Formula & Space group & System & Theory & Remark & Average DOS within approximately ±0.4 eV of the Fermi level [states/eV per atom] \\
\hline
IrIn6Se2S & P1 & Br substituting for Se (5-fold site), 1 in 6 & optB88-vdW & doubtful: the average over energy may be far from the value at the Fermi level itself, and can even change the other way & 0.189 \\
Sr$_4$In$_2$N & I4$_1$/amd & P$_{N}$ defect, on 1 of 4 sublattice sites & LDA & - & 0.518 \\
LaAg2Al2 & I4/mmm & In substituting for Ag, 10% In & HSE06 & - & 0.444 \\
YCu$_3$P$_2$ & P-1 & Cu$_{i}^{0}$ defect, supercell of 24 atoms & HSE06 & - & 0.186 \\
Ba8AuN2 & C2/m & Sr substituting for Ba (6-fold site), 4.17% Sr & OFR2 & - & 0.897 \\
Pt2Sn3 & P63/mmc & Ru substituting for Sn (10-fold site), 16.7% Ru & HSE06 & - & 0.404 \\
La$_3$Cu$_8$Zn & P3m1 & - & GGA-PBEsol & - & 0.589 \\
RuCu$_4$Al$_5$ & Cm & Va$_{Cu}^{0}$ defect (next to 6 Al, 3 Cu and 1 Ru), supercell of 30 atoms & HSE06 & - & 0.286 \\